Computed values

With HSE06, we obtain for the hydrogen interstitial adjacent to a germanium dopant on an yttrium site in cubic yttrium oxide (space group Ia-3) (charge -1, spin 1/2, on the Y site with 6 O at a mean 2.28 Å, about C1 symmetry, nucleus: O with 1 Ge at 1.93 Å and 3 Y at 2.24 to 2.41 Å, 1.93 Å from the atom with the most spin) (remark: this charge is never the stable one) a net p spin on the atom (in its PAW sphere) of 0.032 electrons.
With binary-encounter-Bethe (BEB) theory on G0W0 levels//ωB97X-D3(BJ), we obtain for gaseous Sn(CH2SiMe3)Cl3 (name: trichloro(trimethylsilylmethyl)tin) (remark: this method missed its lab check) a peak total electron-impact ionization cross section of 29.3 Å².
With r2SCAN ΔSCF on HSE06 geometries, we obtain for a Zn atom (bonded to 4 O at 1.90 to 2.02 Å; 3.4 Å from the defect's centre; 1.9 Å into the amorphous In3GaZn2O8 from the interface) at an O vacancy with added 2 H (charge +4; 2.3 Å into the amorphous In3GaZn2O8 from the interface) in a stack of all-amorphous Al₂O₃-on-In₃GaZn₂O₈ stack (remark: atoms' shifts narrowly missed their lab check; one small model of the interface; includes a wider rearrangement of the stack; an unsure alignment; the passivant doesn't stay bonded at the defect; the defect has rebonded away from its first site) a core-level Zn 2p binding-energy shift (relative to the same atom without the defect) of 0.13 eV.
With rev-vdW-DF2, we obtain for SiHI2 adsorbed on Co/Si-terminated CoSi(100) precovered with 3.4 CO per nm² (1.17 nm² cell) a shortest bond from adsorbate Si to surface Co of 2.23 Å, a shortest bond from adsorbate Si to surface Si of 2.32 Å, a shortest bond from adsorbate H to surface Co of 1.53 Å, a shortest bond from adsorbate I to surface Co of 2.59 Å, a longest I-Si bond length within the adsorbate of 2.65 Å and a Si-H bond length within the adsorbate of 1.83 Å.